Computed values

| crystal | case | functional | remark | result |
|---|---|---|---|---|
| SiI4 adsorbed on α-quartz SiO2(0001) with 9.7 geminal silanols per nm² | coverage 0.70 per nm², intact | rev-vdW-DF2//r²SCAN+rVV10 | the same calculation in r2SCAN+rVV10 missed its lab check | adsorption energy, defined as E(adsorbate/surface) − E(surface) − E(free adsorbate) -0.45 eV |
| gaseous Ta(NtBu)(OH)⁻ | anion of: (tert-butylimido)(hydroxo)tantalum | ωB97M-V//ωB97X-D3(BJ) | - | 2S+1 (ground state) 2 |
| hydroxylated α-Al2O3(0001) slab bearing 15.3 bridging OH per square nanometer of surface | band of the O-H stretch of OH bonded to two Al (the higher in wavenumber of 2 such; 3 modes per cell) at the reacting site before the step O-H* + SiMe3Cl → O-SiMe3* + HCl, in-plane cell area of 1.4 nm² | r²SCAN+rVV10 | such values missed their lab check in r2SCAN+rVV10 | harmonic freq. (intensity-weighted avg.) 3865 1/cm; anharmonicity-corrected wavenumber (Morse model) 3678 1/cm; harmonic frequency ω of the deuterated analog (D for H) 2813 1/cm |
| polar orthorhombic (Pca21) HfO2 with Al on 6.25% of the cation sites and compensating vacancies on 1.56% of the O sites | (111) film at 0% biaxial strain, one quasi-random Hf30Al2O63 cell, lowest unconstrained path found for polarization reversal in 32 formula units | r2SCAN meta-GGA | not checked against measurements | ferroelectric switching barrier 40.8 meV per formula unit |